Computed values

Crystal	Space group	Case	experimental value	Functional	Result
rhombohedral Li1 O2 Rh1	#160	-	-	DFT-r2SCAN	density 5.967 g/cm³; average nearest-neighbor distance ⟨dNN⟩ 2.079 Å; lattice parameter a 3.022 Å; cell length c 14.97 Å; mean bond length between the Li site and its 7 nearest neighbours 2.294 Å
GeS2	I41/amd	-	GeS2 (orthorhombic, Fdd2): density = 2.94 g/cm³ (287 K)	DFT-PBEsol	density 3.669 g/cm³; average nearest-neighbor distance ⟨dNN⟩ 2.227 Å; lattice parameter a 5.017 Å; cell length c 9.837 Å; mean bond length between the S site and its 3 nearest neighbours 2.422 Å
trigonal Ag2 Ga2 Mg1 Sr1	#164	-	-	DFT-r2SCAN	density 5.893 g/cm³; average nearest-neighbor distance ⟨dNN⟩ 2.803 Å; lattice parameter a 4.527 Å; cell length c 7.416 Å; mean bond length between the Ag site and its 7 nearest neighbours 2.773 Å
CaF2	Fm-3m	+1.5% uniaxial strain along [110]	unstrained CaF2 (fluorite, Fm-3m): density = 3.2 g/cm³ (specific gravity)	DFT-r2SCAN	density 3.204 g/cm³; average nearest-neighbor distance ⟨dNN⟩ 2.347 Å; minimum first-shell distance around Ca 2.347 Å; longest Ca bond length in the first coordination shell 2.373 Å; mean strain normal to the load axis -0.448 %